Calculated properties

Task: estimate the HSE06 on r2SCAN geometries result for an In atom (neighbours O at 2.05, 2.06, 2.10, 2.21 and 2.22 Å; nearest metal Ga at 3.30 Å; 6.01 Å from the defect) at an O vacancy holding one H (charge 0; as H on metal; the missing O was bonded to 2 In and 1 Ga; nearest metals In at 2.0 Å, In at 2.1 Å, Ga at 2.2 Å, Ga at 3.4 Å and In at 3.5 Å) in amorphous InGaZnO₄ quenched at 270 K/ps (remark: a learned potential made the glass; the structure isn't a minimum in HSE06; this form is never the stable one in HSE06).
Answer: l = 0 component of the spin population in the atom's PAW augmentation sphere 0.001 electrons, p-orbital spin population in the atom's PAW sphere 0.002 electrons and n_d↑ − n_d↓ in the atom's PAW sphere 0.001 electrons